{"formula": "gaseous WO(NH2)", "case": "name: amidooxotungsten", "xc": "binary-encounter-Bethe (BEB) theory on Hartree-Fock orbitals with an ωB97M-V threshold", "remark": "not checked against measurements; Hartree-Fock's electronic state may differ from DFT's", "rate coefficient for ionization by electron impact (Maxwell–Boltzmann distribution, k_BT_e = 2 eV) [m³/s]": 3.5e-16, "rate coefficient for ionization by electron impact (Maxwell–Boltzmann distribution, k_BT_e = 3 eV) [m³/s]": 2.3e-15, "rate coefficient for ionization by electron impact (Maxwell–Boltzmann distribution, k_BT_e = 5 eV) [m³/s]": 1.3e-14, "rate coefficient for ionization by electron impact (Maxwell–Boltzmann distribution, k_BT_e = 10 eV) [m³/s]": 6.3e-14}
{"formula": "W (tungsten)", "sg": "Pm-3n", "case": "Ru(i) defect", "xc": "optB86b-vdW on r²SCAN geometries", "remark": "not checked against measurements", "Ru defect formation energy (reference: elemental bulk Ru) [eV]": 6.58}
{"formula": "bare Ru(0001)", "case": "reaction C4H9S* → C4H8 + SH* at a full inhibitor layer of butanethiol (bound by BuSH → C4H9S* + ½ H2; 5.7 per nm²), 1.57 nm² cell", "xc": "rev-vdW-DF2//r²SCAN+rVV10", "remark": "r2SCAN+rVV10 missed its lab check on layers' densities and losses; a lower path may exist", "energy barrier [eV]": 1.62}
{"formula": "alpha-quartz SiO2", "sg": "P3221", "case": "B on Si's site, charge +1, spin 1, about C2 symmetry, nucleus: O with 1 B at 1.47 Å and 1 Si at 1.69 Å, with the most spin, mean of 2 alike", "xc": "hybrid DFT (HSE06)", "remark": "a lower, rearranged state exists; HSE06, which gave the structure, may spread the hole too far", "¹⁷O A_iso [MHz]": -21.2, "anisotropic part b of the ¹⁷O hyperfine interaction (A∥ = a_iso + 2b) [MHz]": -46.1, "C_Q(¹⁷O) [MHz]": 9.61, "η": 0.71, "net spin within the atom's Voronoi cell [electrons]": 0.573, "s-orbital spin population in the atom's PAW sphere [electrons]": 0.010}
{"formula": "the reaction Ti(N(CH3)2)3(Cp)* → Ti(CH3NCH2)(N(CH3)2)2(Cp)* + H* on Al-terminated Al3Ti(110)", "xc": "rev-vdW-DF2", "carbon-hydrogen distance in the activated complex (bond being broken) [angstrom]": 1.57, "imaginary frequency of the transition state (magnitude, rigid slab) [cm⁻¹]": 1141, "net adsorbate charge at the transition state from Bader analysis [e]": -1.19, "zero-point energy correction to the forward activation energy [eV]": -0.19}
{"formula": "AlIr", "sg": "Pm-3m", "case": "suspended (100)-oriented film, 0.75 nm in thickness,, 5-layer slab, Al-terminated on both sides", "xc": "PBEsol on rescaled r²SCAN geometries", "remark": "this method missed its lab check on elements' work functions", "Φ [eV]": 4.26}
{"formula": "a-InGaZnO4", "case": "Ga atom (with a share of the trapped electrons; neighbours O at 1.83, 1.86 and 1.87 Å; nearest metal In at 2.75 Å; 1.43 Å from the defect) at an O vacancy holding one H (charge -1; as H on metal; the missing O was bonded to 1 In, 1 Ga and 1 Zn; nearest metals Ga at 1.4 Å, In at 1.7 Å, Zn at 2.2 Å, Zn at 3.3 Å and In at 3.5 Å)", "xc": "HSE06 ΔSCF on r²SCAN geometries", "remark": "not checked against measurements; a learned potential made the glass; metals trap two of the electrons, and in HSE06 such forms are almost never as stable as charge +1; without the cell's charged background, about 0.2 eV higher per unit of positive charge", "Ga 2p core-level shift (CLS) from the mean Ga binding energy in the pristine film [eV]": -0.53}
{"formula": "hydroxylated monoclinic HfO2(-111) with 2.3×10¹⁴ terminal and 2.3×10¹⁴ bridging OH/cm²", "case": "etch step *Hf + *OH + HF(g) → *Hf-F + H2O(g) (HF turning OH into H2O), A = 1.31 nm² per surface cell", "xc": "r²SCAN+rVV10", "remark": "not checked against measurements; a better way to the gas may need less", "E_des of the gaseous product [eV]": 1.21}
{"formula": "otherwise hydrogen-terminated Si(001) 2x1 surface with rebonded SB-type steps", "case": "reaction CH3* + H* → CH4(g) (recombinative desorption) at the two atoms of the upper terrace's last dimer (Si-CH3 and Ge-H), lateral cell area of 4.73 nm²", "xc": "HSE06-D3(BJ)//r²SCAN+rVV10", "remark": "not checked against measurements", "energy change of reaction, final state = separated products [eV]": 1.56, "ΔE_rxn (adsorbed products, before desorption) [eV]": 1.36, "product desorption energy [eV]": 0.20}
{"formula": "reaction Ta(CH3C(CH2)(CH3)N)(N(CH3)2)3* → Ta(N(CH3)2)3* + CH3C(CH2)(CH3)N* on Si-terminated TaSi2(10-12)", "xc": "harmonic transition-state theory on RPBE//rev-vdW-DF2", "remark": "the barrier may be far too high, as the path may not begin at the reactant's lowest pose", "log10 k_fwd (s⁻¹) at 200 °C": -17.4, "log10 k_fwd (s⁻¹) at 300 °C": -12.3, "log10 k_fwd (s⁻¹) at 400 °C": -8.7, "log10 k_b (s⁻¹ per site, unit coverages) at 300 °C": -24.8}
{"formula": "splitting of Si(OH)3–CH3 (a cluster mimicking low-k organosilica) at the Si–C bond by HF and H3O⁺ acting together in water", "case": "associative reaction path, 1 M etchant as a preformed complex, 3 added explicit waters", "xc": "ωB97M-V/SMD//B3LYP-D4", "remark": "this method missed its lab check; the change with temperature is unreliable", "ΔG‡(80 °C, largest rise from reactants or any earlier minimum) [kJ mol⁻¹]": 168.9, "log10 of the pseudo-first-order Eyring rate constant per bond in s⁻¹ at 80 °C and 1 mol/L preassociated etchant": -12.1}
{"formula": "HfZrO4", "sg": "P-1", "case": "Ti on Hf's site, an ordered alloy", "xc": "hybrid DFT (HSE06)", "remark": "this charge state isn't settled", "closest titanium–oxygen distance, charge state +2 [angstrom]": 1.90, "Ti off-site displacement, q = +2 [angstrom]": 0.25, "closest titanium–oxygen distance, charge state 0 [angstrom]": 1.87, "Ti off-site displacement, q = 0 [angstrom]": 0.10, "closest titanium–oxygen distance, charge state -1 [angstrom]": 2.02, "Ti off-site displacement, q = -1 [angstrom]": 0.06}
{"formula": "gas-phase dissociation TaCl(NMe2) → Ta(NMe2) + Cl", "xc": "B2GP-PLYP-D3(BJ)//ωB97X-D3(BJ)", "remark": "not checked against measurements; a ground state's spin is unsure; spin-contaminated", "energy required to break the bond at T = 0 K [eV]": 5.05}
{"formula": "a-InGaZnO (In:Ga:Zn = 1:3:6)", "case": "Zn atom (bonded to 4 O at 1.86 to 2.11 Å), undefected host, quenched structure no. 1", "xc": "LAK on r²SCAN geometries", "remark": "such values missed their lab check; a learned potential made the glass", "⁶⁷Zn quadrupole coupling C_Q (eQV_zz/h) [MHz]": 27.5}
{"formula": "O vacancy near the interface of SiO2 on polar 4H-SiC surfaces", "case": "5.2 Å into the amorphous SiO2 from interface 1, the Si face, (0001), of 4H-SiC against SiO2, total charge 0, reaction: Si-Si + H2 → Si-H + H-Si", "xc": "r²SCAN+rVV10 + transition-state theory with a kT/h prefactor", "remark": "one path at one site in one model; not checked against measurements", "lg(k_f/s⁻¹), ZPE-corrected, at 125 °C": -13.1, "lg(k_f/s⁻¹), ZPE-corrected, at 400 °C": -2.2, "log10 of the ZPE-corrected reverse rate constant in s⁻¹ at 125 °C": -27.0, "log10 of the ZPE-corrected reverse rate constant in s⁻¹ at 400 °C": -10.4}
{"formula": "the aqueous cleavage of the Si-N bond of Si(NH2)3-NHSi(OH)3 (a cluster model of silicon nitride) by acid hydrolysis with H3O⁺", "case": "3 further explicit waters, etchant at 1 mol/L, associative path", "xc": "LC-ωPBE-D3(BJ)/SMD//B3LYP-D4", "remark": "this method missed its lab check", "ΔG(isolated reactants → TS4 with 3 H transfers) at 25 °C [kJ mol⁻¹]": -20.1, "ΔG for forming the fourth intermediate, an adduct, from the isolated reactants at 25 °C [kJ mol⁻¹]": -55.5, "G_rel (TS5, H transfer, 25 °C, zero at separated reactants) [kJ mol⁻¹]": -45.2, "G(fifth intermediate, adduct) − G(separated reactants) at 25 °C [kJ mol⁻¹]": -48.0, "ΔG(isolated reactants → TS6) at 25 °C with the Si-N bond breaking in TS6 [kJ mol⁻¹]": -27.3, "Gibbs free energy change from the separated reactants to the product complex at 25 °C [kJ mol⁻¹]": -135.2}
{"formula": "2H-molybdenum diselenide", "sg": "P63/mmc", "case": "B(Mo) defect, each chemical potential set to the energy per atom of the pure element", "xc": "r²SCAN+rVV10 with HSE06 band edges", "remark": "a lower state may be missing; not checked against measurements", "defect formation energy at mid-gap [eV]": 4.87, "favoured charge state with the Fermi energy at the middle of the band gap [e]": -1}
{"formula": "isolated Cu atom on defective free-standing ML GaSe (one V_Se, upper face)", "xc": "RPBE on r²SCAN+rVV10 geometries", "remark": "the same calculation in r2SCAN+rVV10 missed its lab check", "binding energy at the global-minimum site with respect to the free atom, positive if bound [eV]": 2.06, "energy at the top of the pass-through barrier, relative to the atom far from the sheet [eV]": -0.84, "energy of the lowest-energy site referenced to the adatom on the pristine sheet [eV]": -1.61, "transition-state energy for passing through the sheet, relative to an adatom on the pristine sheet [eV]": -0.39}
{"formula": "amorphous In-Ga-Zn oxide (In:Ga:Zn = 2:2:1)", "case": "O atom (bonded to 3 In; 3.83 Å from the defect) at interstitial H (charge -1; as H on metal; nearest metals In at 1.9 Å, In at 2.0 Å, Ga at 2.6 Å, Ga at 3.1 Å and In at 3.1 Å)", "xc": "DFT (r2SCAN)", "remark": "not checked against measurements; a learned potential made the glass; usually not the lowest form at this charge; without the cell's charged background, about 0.2 eV higher per unit of positive charge; with the core hole its sign may differ", "O 1s binding energy shift in the initial-state approximation, relative to the O mean in the pristine film [eV]": -0.10, "initial-state O 1s core-level shift (CLS) from the same atom's binding energy in the pristine structure [eV]": -0.05}
{"formula": "otherwise H-covered Ge(001)-2×1, with its top layer of Si", "case": "band of the bend of SiH bonded to Cl and two Ge (mixed with the wag of SiH2 bonded to two Ge; the lower in wavenumber of 2 such; one mode per cell) at the reacting site before the step Cl* + H* → HCl(g) (with both atoms from the first of two neighbouring top atoms that aren't dimerised (SiH-Cl and SiH-H); each site atom also has an outer H), A_cell = 2.6 nm²", "xc": "r²SCAN+rVV10", "harmonic wavenumber [cm⁻¹]": 660, "harmonic frequency of the deuterated isotopologue (D replacing H) [cm⁻¹]": 493}
{"formula": "reaction Al(CH3CH(CH2)CH3)(EtCp)* → Al(CH3CH(CH2)CH3)* + (EtCp)* on Al/Ni-terminated NiAl(110)", "xc": "harmonic transition-state theory on optB88-vdW//rev-vdW-DF2", "remark": "the same calculation in rev-vdW-DF2 missed its lab check on barriers", "log10 k_fwd (s⁻¹) at 200 °C": 6.7, "log10 k_fwd (s⁻¹) at 300 °C": 7.7, "log10 k_fwd (s⁻¹) at 400 °C": 8.4, "log10 k_b (s⁻¹ per site, unit coverages) at 300 °C": 9.6}
{"formula": "C–O cleavage step CO(a) → C(a) + O(a) on the Mo(110) facet precovered by CO at a surface density of 12.5 per nm²", "case": "lateral cell area: 1.12 nm²", "xc": "RPBE//rev-vdW-DF2", "remark": "the barrier may be too high, as the path starts above the reactants' lowest state", "E_TS − E_IS, with the adsorbed reactant as initial state [eV]": 1.91, "reverse reaction barrier with respect to separately adsorbed products [eV]": 2.15, "transition-state energy relative to the gas-phase reactant [eV]": 1.95, "transition-state energy relative to that on the clean surface, both referenced to the gas phase [eV]": 2.37}
{"formula": "bcc tantalum", "case": "Ir(Ta) defect", "xc": "DFT (r2SCAN)", "remark": "the same calculation in PBEsol missed its lab check", "isotropic elastic dipole (positive for lattice expansion) [eV]": -7.0}
{"formula": "gaseous GeMe2F", "case": "name: fluorodimethylgermanium", "xc": "ωB97M-V//ωB97X-D3(BJ)", "Ge 4p component of the MO hosting the attached electron after geometry relaxation of the anion [%]": 46, "Ge 4s component of the MO hosting the attached electron after geometry relaxation of the anion [%]": 22, "C 2p component of the MO hosting the attached electron after geometry relaxation of the anion [%]": 14, "H 1s component of the MO hosting the attached electron after geometry relaxation of the anion [%]": 6, "F 2p component of the MO hosting the attached electron after geometry relaxation of the anion [%]": 5, "r_rms of the extra electron's orbital in the relaxed anion [angstrom]": 1.9}
{"formula": "diamond cubic Si", "sg": "Fd-3m", "case": "interstitial B, charge -1, C1 but nearly Cs symmetry", "xc": "PBEsol at r²SCAN's lattice", "⟨d(B–Si)⟩ (defect B, 2 neighbors, 64-site cell, 1 k-point) [angstrom]": 1.978}
{"formula": "an isolated pair of neutral B and Ta atoms", "case": "lowest electronic state found, relative to the separate atoms", "xc": "scalar-relativistic CCSD(T)", "remark": "not checked against measurements", "interatomic potential at 0.5 Å [eV]": 568.7, "interatomic potential at 0.6 Å [eV]": 319.3}
{"formula": "α-aluminum oxide", "sg": "R-3c", "case": "In(Al) defect, charge state 0, defect concentration 1×10²⁰ cm⁻³, orientational average", "xc": "PBEsol (partly with r²SCAN force constants) + T-matrix and Boltzmann transport", "remark": "the same calculation in r2SCAN missed its lab check", "lattice thermal conductivity κ_L at 300 K in the mass-only approximation for defect scattering [W/m·K]": 28.3, "LTC at 300 K with the defect modelled solely by changes in interatomic force constants [W/m·K]": 33.3}
{"formula": "gas-phase reaction RuO4 → RuO3 + O", "xc": "a collision-limit estimate on ωB97M-V//PBE0-D3(BJ)", "remark": "not checked against measurements; unsure, as CCSD(T) disagrees", "log10 of an upper bound on the high-pressure rate constant in s⁻¹ at 200 °C": -17.2, "log10 of an upper bound on the high-pressure rate constant in s⁻¹ at 300 °C": -11.0, "log10 of an upper bound on the high-pressure rate constant in s⁻¹ at 400 °C": -6.7}
{"formula": "single ruthenium adatom at the B-type step edge, with its triangular microfacet, on rhodium (111)", "xc": "transition-state theory on r²SCAN+rVV10 with PBEsol's prefactor", "remark": "this method missed its lab check on barriers; the adatom is metastable, as it's lower once it enters or rearranges the surface; functionals disagree on its spin; the slab's magnetism may be an artefact", "terrace diffusion hop rate per path at 25 °C [s⁻¹]": 1.6e+09, "terrace diffusion hop rate per path at 100 °C [s⁻¹]": 6.9e+09, "terrace diffusion hop rate per path at 250 °C [s⁻¹]": 3.8e+10, "terrace diffusion hop rate per path at 400 °C [s⁻¹]": 9.8e+10}
{"formula": "a-InGaZnO (In:Ga:Zn = 4:2:3)", "case": "O atom (bonded to 2 In and 1 Ga; 3.71 Å from the defect) at an O vacancy (charge +2; the missing O was bonded to 2 In and 2 Zn; nearest metals Zn at 2.3 Å, In at 2.5 Å, Zn at 2.6 Å, In at 3.1 Å and In at 3.3 Å)", "xc": "HSE06 on r²SCAN geometries", "remark": "such values missed their lab check; a learned potential made the glass; the sign means little, as η is near 1", "nuclear quadrupole coupling constant C_Q of ¹⁷O [MHz]": -3.47}
{"formula": "gaseous AlH(NEtMe2)⁺", "case": "doublet, cation of: (ethyldimethylamine)hydridoaluminium", "xc": "ωB97X-D3(BJ)", "r(Al-H) (center to ligand) [angstrom]": 1.589, "r(Al-N) [angstrom]": 1.998, "H–Al–N interatomic angle [deg]": 106}
{"formula": "polar orthorhombic (Pca21) HfO2 with Ce on 6.25% of the cation sites", "case": "uniform switching with polar-spacer interchange, (111) film, ε_biax = -1%, one quasirandom Hf30Ce2O64 cell", "xc": "r²SCAN+rVV10", "remark": "this method missed its lab check; another path to the same state is lower; real films switch at far lower fields", "intrinsic coercive field for forward switching, from the steepest slope of the energy path [MV/cm]": 14.1, "intrinsic E_c from the steepest slope of the path (backward) [MV/cm]": 14.1}